Simulation summary

Calculations on NaGaCr$_2$O$_8$ (sodium gallium chromium oxide) (C2/m) with r²SCAN yield a nearest-neighbour bond length d(Cr–O) of 1.59 angstrom, a nearest-neighbour bond length d(Ga–O) of 1.96 angstrom and a nearest-neighbour bond length d(Na–O) of 2.42 angstrom.
With r²SCAN, we obtain for MoRu$_7$ intermetallic (P$\bar{6}$m2) a temperature coefficient of resistance (TCR) at 300 K of 0.38 % per K, a 77 K resistivity of 1.4 uOhm cm, a ρ$_{wire}$ (8 nm, 300 K, best of three axes) of 18 uOhm cm, a current-weighted carrier mean free path ℓ (300 K) of 7.6 nm, a Drude scattering time τ at 300 K of 9.8 fs and an electronic thermal conductivity κ$_e$ at 300 K estimated using the Wiedemann-Franz law of 56 W m⁻¹ K⁻¹.
Calculations on YMgIn (P-62m) with r²SCAN with spin–orbit coupling (remark: The undoped crystal's own electrons and holes change the coefficient by 10 μV/K or more up to 10²⁰ per cm³ at 300 K, up to 10²¹ at 600 K and up to 10²¹ at 900 K, and the second set's often at heavier doping and lower temperature too. Those values, of which some even have their sign reversed, hang on the overlap, and on giving electrons and holes the same relaxation time. r2SCAN can close a real gap. HSE06 gives these bands no gap) yield a ratio of a-axis electrical conductivity to relaxation time at 300 K without doping of 33 ×10¹⁸ per Ω m s, a ratio of a-axis electrical conductivity to relaxation time at 600 K without doping of 35 ×10¹⁸ per Ω m s, a ratio of a-axis electrical conductivity to relaxation time at 900 K without doping of 39 ×10¹⁸ per Ω m s, an intrinsic c-axis conductivity per unit relaxation time (σ$_c$/τ) at T = 300 K of 96 ×10¹⁸ per Ω m s, an intrinsic c-axis conductivity per unit relaxation time (σ$_c$/τ) at T = 600 K of 94 ×10¹⁸ per Ω m s and an intrinsic c-axis conductivity per unit relaxation time (σ$_c$/τ) at T = 900 K of 95 ×10¹⁸ per Ω m s.
With r²SCAN with spin–orbit coupling, we obtain for ZrRu$_3$C (zirconium ruthenium carbide) (Pm$\bar{3}$m) (remark: The undoped crystal's own electrons and holes change the coefficient by 10 μV/K or more up to 10²¹ per cm³ at 300 K, up to 10²¹ at 600 K and up to 10²¹ at 900 K, and the second set's often at heavier doping and lower temperature too. Those values hang on the overlap, and on giving electrons and holes the same relaxation time. r2SCAN can close a real gap. HSE06 gives these bands no gap) an intrinsic Seebeck coefficient at 300 K with DOS scattering of 2 μV/K, an intrinsic Seebeck coefficient at 600 K with DOS scattering of 4 μV/K and an intrinsic Seebeck coefficient at 900 K with DOS scattering of 6 μV/K.